Q: What does HSE06-D3(BJ)//r²SCAN+rVV10 give for the reaction O-H* + Si(OH)(OtBu)3 → O-Si(OH)(OtBu)2* + tBuOH (Si(OH)(OtBu)3 = tris(tert-butoxy)(hydroxy)silane) at a full inhibitor layer of (dimethylamino)trimethylsilane (bound by SiMe3(NMe2) + H* → SiC3H9* + C2H7N; 0.7 per nm²) on methylated a-SiO2 (SiOCH model) with 2.8 Si-CH3 and 1.4 OH per nm² (1.45 nm² cell) (remark: not checked against measurements; one patch of a glass that a learned potential made; the slab may have a lower form)?
A: The transition-state energy (relative to the separated reactants) is 1.08 eV, the activation barrier (from the adsorbed state) is 2.08 eV, the shift of the transition-state energy by the inhibitor (inhibited less uninhibited surface, each at its best site) is 1.02 eV, the reaction energy (from the separated reactants to the adsorbed products) is -0.39 eV and the reaction energy (from the separated reactants to the separated products) is -0.11 eV.

Q: What does r²SCAN+rVV10 give for the reaction Hf(NMe2)4 → Hf(NMe2)3* + NMe2* (Hf(NMe2)4 = tetrakis(dimethylamido)hafnium) at a full inhibitor layer of diethyl disulfide (bound by Et2S2 → 2 C2H5S*; 2.7 per nm²), less one molecule per cell, on W (110), bare (1.48 nm² cell) (remark: not checked against measurements; an unconfirmed saddle; the inhibitors move aside, over an unknown barrier; the reference layer relaxed to a lower form)?
A: The transition-state energy (relative to the separated reactants) is -0.41 eV, the activation barrier (from the adsorbed state) is 0.51 eV and the shift of the transition-state energy by the inhibitor (inhibited less uninhibited surface, each at its best site) is 3.18 eV.

Q: What does r²SCAN+rVV10 give for the reaction Ru(acac)3 → C15H20O6Ru* + H* (by C-H scission; Ru(acac)3 = tris(acetylacetonato)ruthenium) at a full inhibitor layer of (dimethylamino)trimethylsilane (bound by SiMe3(NMe2) → SiC5H14N* + ½ H2; 1.9 per nm²) on Ru (0001), bare (1.57 nm² cell) (remark: an unconfirmed saddle; the inhibitors move aside, over an unknown barrier)?
A: The Bader charge of the reacting Ru atom at the transition state is 0.07 e, the Bader charge of the reacting C atom at the transition state is -0.19 e and the Bader charge of the reacting H atom at the transition state is -0.07 e.

Task: estimate the ωB97M-V//r²SCAN+rVV10 result for the reaction O-H* + HfCl4 → O-HfCl3* + HCl at a full inhibitor layer of isopropanol (bound by iPrOH + OH* → C3H7O* + H2O; 5.0 per nm²) on amorphous HfO2 with 6.7 OH per nm² (1.19 nm² cell) (remark: not checked against measurements; includes a rearrangement of the surface; one patch of a glass that a learned potential made; other bonds change too).
Answer: reaction energy (from the separated reactants to the adsorbed products) -0.85 eV and reaction energy (from the separated reactants to the separated products) -0.52 eV